{"compound": "1 ML H(fcc)/Ru(0001)", "system": "N atom (in C2H7N, which has no bond to the surface; bonded to H and 2 C) of reacted Sn(NMe2)4 (split into C6H18N3Sn (on Ru) and C2H7N (with H from the slab, with no bond to the surface)), coverage 0.99 per nm²", "method": "RPBE ΔSCF on r²SCAN+rVV10 geometries", "remark": "its lab check passed, but had no case like this; other products may be lower; a charge-transfer final state, so the main line may lie higher", "core-level N 1s binding energy (from the Fermi level, calibrated to one measured line) [eV]": 398.77}
{"compound": "β-Si3N4 (0001) facet functionalized with NH2 at 6.0/nm² and NH at 6.0/nm²", "system": "surface N atom (bonded to H and Si, and to Si of the adsorbate; donating an H bond to N; level with the adsorbate-free surface's top heavy atom) beside the adsorbed product of the step N-Si(SiCl3)Cl2* + NH3 → N-Si(SiCl3)Cl(NH2)* + HCl (earlier: Si2Cl6 binds at N-H and loses Cl as HCl; SiCl3 = trichlorosilyl), coverage 0.67 per nm²", "method": "HSE06 ΔSCF on r²SCAN+rVV10 geometries", "remark": "its lab check passed, but had no case like this; the product may have lower forms", "core-level N 1s binding energy (from the vacuum level of the adsorbate-free surface, calibrated to one measured line) [eV]": 401.59, "core-level N 1s binding-energy shift (relative to the substrate's own line) [eV]": 1.15}
{"compound": "amorphous SiO2 surface at a coverage of 4.1 OH per nm²", "system": "N atom (in C3H10N, which has no bond to the surface; bonded to H and 3 C; donating an H bond to O) of reacted NMe3 (turned into C3H10N (with H from the slab, with no bond to the surface)), coverage 0.69 per nm²", "method": "HSE06 ΔSCF on r²SCAN+rVV10 geometries", "remark": "its lab check passed, but had no case like this; one small patch, and a learned potential made the glass; the surface is metastable, as it has a lower form; other products may be lower", "core-level N 1s binding energy (from the vacuum level of the adsorbate-free surface, calibrated to one measured line) [eV]": 407.51}
{"compound": "(111)-oriented CoSi2 with a bare surface ending in the atomic planes Si, Co, Si", "system": "N atom (bonded to 2 C and Sn) of intact adsorbed Sn(NMe2)4, coverage 0.91 per nm²", "method": "PBEsol ΔSCF on r²SCAN+rVV10 geometries", "remark": "its lab check passed, but had no case like this; partly dissociated, with a bond stretched by over 18%; at best metastable, as a reacted form is lower; the hole is probably overscreened in this small cell; a charge-transfer final state, so the main line may lie higher", "core-level N 1s binding energy (from the Fermi level, calibrated to one measured line) [eV]": 398.32}